Q: What does r2SCAN+rVV10 give for one V atom on free-standing graphene with a 21.8° tilt boundary of pentagons and heptagons (where it lands)?
A: The Q_B(V) is 1.12 e, the Hirshfeld magnetic moment of V is 2.93 Bohr magnetons, the M_tot is 3 Bohr magnetons and the closest V–C distance is 2.21 Å.

Task: estimate the r2SCAN result for vanadium on a rhodium site at an antiphase domain boundary lying on (110) in RhAl (rhodium aluminide) [No. 221] (R = 1/2[1-11], after in-plane sliding away from the ideal structure).
Answer: Bader charge on V at the site closest to the fault plane 0.50 e, nearest-neighbour distance of V at the site closest to the fault plane 2.626 Å, Bader charge on V in the bulk-like region far from the fault 0.32 e, distance between V and its closest neighboring atom, far from the fault 2.614 Å and relaxation volume at a bulk-like site far from the fault plane 2.6 Å3

Task: estimate the r2SCAN+rVV10 result for one V atom on free-standing pristine monolayer 1T-HfS2 (where it lands).
Answer: Q_B(V) 1.21 e, closest V–S distance 2.27 Å and closest V–Hf distance 3.12 Å

Task: estimate the r2SCAN+rVV10 result for lone vanadium adatom on suspended monolayer 1H-MoS2 with one Mo and three of its coordinating S atoms missing, cut from the upper surface (adsorption site on approach from below).
Answer: Q_B(V) 1.19 e, Hirshfeld magnetic moment of V 0.68 Bohr magnetons, M_tot 1 Bohr magnetons, closest V–S distance 2.24 Å and closest V–Mo distance 2.98 Å

Q: What does r2SCAN give for V substituting for Ti at the (001) stacking fault in TiSi2 (titanium disilicide) [No. 70] (fault vector 1/4[110], cell axes ordered b < a < c)?
A: The Bader charge on V at the site closest to the fault plane is 0.90 e, the nearest-neighbour distance of V at the site closest to the fault plane is 2.511 Å, the Bader charge on V in the bulk-like region far from the fault is 0.90 e, the distance between V and its closest neighboring atom, far from the fault is 2.508 Å and the relaxation volume at a bulk-like site far from the fault plane is -4.9 Å3.

Q: What does r2SCAN give for V on Au's site at the coherent twin boundary on (111) in Au [Fm-3m] (remark: an electronic state is unsure)?
A: The Bader charge on V at the site closest to the fault plane is 1.26 e, the nearest-neighbour distance of V at the site closest to the fault plane is 2.876 Å, the Bader charge on V in the bulk-like region far from the fault is 1.26 e, the distance between V and its closest neighboring atom, far from the fault is 2.876 Å and the relaxation volume at a bulk-like site far from the fault plane is -1.8 Å3.

Task: estimate the r2SCAN result for V solute atom at an Mo lattice site, coherent TB on (112), in Mo (molybdenum) [No. 229].
Answer: Bader charge on V at the site closest to the fault plane 0.73 e, nearest-neighbour distance of V at the site closest to the fault plane 2.693 Å, Bader charge on V in the bulk-like region far from the fault 0.74 e, distance between V and its closest neighboring atom, far from the fault 2.707 Å and relaxation volume at a bulk-like site far from the fault plane -2.4 Å3

Q: What does r2SCAN+rVV10 give for single V atom on freestanding monolayer h-BN with one B vacancy (where the atom settles on the sheet)?
A: The Q_B(V) is 1.52 e, the Hirshfeld magnetic moment of V is 1.89 Bohr magnetons, the M_tot is 2 Bohr magnetons and the closest V–N distance is 1.84 Å.

Q: What does r2SCAN give for V solute atom at an W lattice site, coherent TB on (112), in W (tungsten) [No. 229]?
A: The Bader charge on V at the site closest to the fault plane is 0.87 e, the nearest-neighbour distance of V at the site closest to the fault plane is 2.708 Å, the Bader charge on V in the bulk-like region far from the fault is 0.87 e, the distance between V and its closest neighboring atom, far from the fault is 2.728 Å and the relaxation volume at a bulk-like site far from the fault plane is -2.5 Å3.

Task: estimate the r2SCAN+rVV10 result for one vanadium atom on an unsupported 1T-phase ZrS2 monolayer with one sulfur vacancy on the upper side (adsorption site on approach from below).
Answer: Q_B(V) 0.83 e, closest V–S distance 2.26 Å and closest V–Zr distance 2.89 Å

Q: What does r2SCAN+rVV10 give for one V atom on a substrate-free 1H-WS2 single layer with an isolated S vacancy in the upper atomic plane of S (adsorption site on approach from below)?
A: The Q_B(V) is 1.02 e, the Hirshfeld magnetic moment of V is 3.19 Bohr magnetons, the M_tot is 5 Bohr magnetons, the closest V–S distance is 2.31 Å and the closest V–W distance is 2.86 Å.

Q: What does r2SCAN give for V solute atom at an Ir lattice site, coherent TB on (111), in Ir (iridium) [No. 225]?
A: The Bader charge on V at the site closest to the fault plane is 1.38 e, the nearest-neighbour distance of V at the site closest to the fault plane is 2.676 Å, the Bader charge on V in the bulk-like region far from the fault is 1.39 e, the distance between V and its closest neighboring atom, far from the fault is 2.682 Å and the relaxation volume at a bulk-like site far from the fault plane is -1.4 Å3.

Q: What does r2SCAN give for V on Mo's site at the stacking fault on (110) in MoSi2 [I4/mmm] (with a shift of 1/4[1-11])?
A: The Bader charge on V at the site closest to the fault plane is 0.85 e, the nearest-neighbour distance of V at the site closest to the fault plane is 2.527 Å, the Bader charge on V in the bulk-like region far from the fault is 0.83 e, the distance between V and its closest neighboring atom, far from the fault is 2.559 Å and the relaxation volume at a bulk-like site far from the fault plane is -2.4 Å3.

Q: What does r2SCAN give for V substituting for Al at the unstable stacking fault for [001] slip on the (110) plane of RuAl (ruthenium aluminide) [No. 221] (remark: this method probably overstates the magnetism)?
A: The Bader charge on V at the site closest to the fault plane is 1.11 e, the nearest-neighbour distance of V at the site closest to the fault plane is 2.382 Å, the Bader charge on V in the bulk-like region far from the fault is 1.23 e and the distance between V and its closest neighboring atom, far from the fault is 2.561 Å.

Q: What does r2SCAN give for V solute atom at an Cu lattice site, coherent TB on (111), in Cu (copper) [No. 225]?
A: The Bader charge on V at the site closest to the fault plane is 1.01 e, the nearest-neighbour distance of V at the site closest to the fault plane is 2.559 Å, the Bader charge on V in the bulk-like region far from the fault is 1.02 e, the distance between V and its closest neighboring atom, far from the fault is 2.557 Å and the relaxation volume at a bulk-like site far from the fault plane is 3.9 Å3.

Task: estimate the r2SCAN (VASP) result for V substituting for Si at the (0001) stacking fault, (4,1) in Zhdanov notation, in SiC (silicon carbide) [No. 186] (4H polytype, Zhdanov stacking sequence running towards the silicon face, in the +1 charge state).
Answer: Bader charge on V at the site closest to the fault plane 1.7 e, d_min(V–C) at the site closest to the fault plane 1.920 Å, off-site shift Δr(V) at the site closest to the fault 0.00 Å, Bader charge on V in the bulk-like region far from the fault 1.7 e, shortest nearest-neighbour distance d(V–C) at a site remote from the fault 1.922 Å and off-center displacement of V far from the fault 0.04 Å